HfYbO3 (space group Pnma) by DFT-PBE => mean atomic volume 13.0 Å³ per atom
Fe3Sm4GeO12 (space group R-3) by DFT-HSE06 (remark: 4f moments left out) => max. atomic moment 3.96 μB, magnetization 0.00 T, energy of the lowest non-ferromagnetic order relative to the ferromagnetic state -111 meV per magnetic atom
Ga2Ni6Si (space group P-62m) by DFT-PBE => calculated band gap Eg 0.00 eV
Ti2CrTe4 (space group C2/m) by DFT-PBE => max. atomic moment 3.17 μB, magnetization 0.19 T, absolute spin polarisation at the Fermi level 8 %, energy of the lowest non-ferromagnetic order relative to the ferromagnetic state 18 meV per magnetic atom
NiLiF4 (space group P21/c) by r2SCAN+U (remark: the magnetic order is undecided) => net magnetization 0.17 μB/atom
CsLaSiS4 (space group P212121) by HSEsol => net magnetization 0.00 μB/atom
CaSr3SiI4 (space group C2/m) by r2SCAN+rVV10 => formation energy -1.45 eV per atom
HgTa2O6 (space group P21/c) by DFT-PBE => mean atomic volume 13.1 Å³ per atom